Simulation summary

At the HSE06 level, GaCo2Y3 (space group P4/mmm) shows a D(E) averaged from about 0.2 eV below to about 0.2 eV above EF of 0.405 states/eV per atom, a spin polarization ratio near the Fermi energy of 2.97 % and a largest local spin magnetic moment μ_spin of 1.702 μB.
At the r2SCAN level, Ru6Ti2B (space group Fm-3m) shows a D(E) averaged from about 0.2 eV below to about 0.2 eV above EF of 1.124 states/eV per atom.
At the LDA level, dimanganese nitride (Mn2N) (space group P6_3/mmc) (at 4 GPa) shows a D(E) averaged from about 0.2 eV below to about 0.2 eV above EF of 0.817 states/eV per atom.
According to PBEsol, PtNiMnSc (space group F-43m) has a D(E) averaged from about 0.2 eV below to about 0.2 eV above EF of 0.676 states/eV per atom, an average vF of 4.630 10⁵ m/s, a spin polarization ratio near the Fermi energy of -18.93 %, an elastic constant C11 of 140.5 GPa, an elastic constant C12 of 154.5 GPa and an elastic constant C44 of 66.61 GPa.
According to PBEsol, La2Cu2GeGa (space group P-6m2) has a D(E) averaged from about 0.2 eV below to about 0.2 eV above EF of 0.838 states/eV per atom, an isotropic shear modulus μ (Hill approximation) of 29.65 GPa, an E_VRH of 78.93 GPa, an elastic constant C11 of 136.2 GPa, an elastic constant C12 of 58.59 GPa and an elastic constant C13 of 64.05 GPa.
According to HSE06, AlTiSc2O (space group P4/mmm) has a D(E) averaged from about 0.2 eV below to about 0.2 eV above EF of 0.505 states/eV per atom, an isotropic shear modulus μ (Hill approximation) of 74.30 GPa, an E_VRH of 185.6 GPa, an elastic constant C11 of 209.1 GPa, an elastic constant C12 of 45.91 GPa and an elastic constant C13 of 89.20 GPa.
At the HSE06 level, ThCr2Si2-type Ni2LaAs2 shows a D(E) averaged from about 0.2 eV below to about 0.2 eV above EF of 0.298 states/eV per atom.
At the AM05 level, AlZnZr2 (space group I4/mmm) shows a D(E) averaged from about 0.2 eV below to about 0.2 eV above EF of 0.730 states/eV per atom and an average vF of 4.213 10⁵ m/s.
According to SCAN, PdZr2Sb3 (space group P-4m2) ((001) plane strained biaxially by +3%, remaining dimensions unchanged) has a D(E) averaged from about 0.2 eV below to about 0.2 eV above EF of 0.532 states/eV per atom, an elastic strain energy of 28.25 meV/atom and a mean biaxial stress (tension positive) of 6.411 GPa.
At the HSE06 level, RhCo2Y2Ge (space group C2/m) shows a D(E) averaged from about 0.2 eV below to about 0.2 eV above EF of 0.523 states/eV per atom.
According to optB86b-vdW, Al2Pt3PdZr2 (space group P3m1) has a D(E) averaged from about 0.2 eV below to about 0.2 eV above EF of 0.588 states/eV per atom.
According to HSE06, fluorite-type PtAl2 (space group Fm-3m) (-2.4% uniaxial strain along [001]) has a D(E) averaged from about 0.2 eV below to about 0.2 eV above EF of 0.336 states/eV per atom, an average vF of 11.64 10⁵ m/s, an elastic strain energy of 4.691 meV/atom and a σ (uniaxial, tension positive) of -3.443 GPa.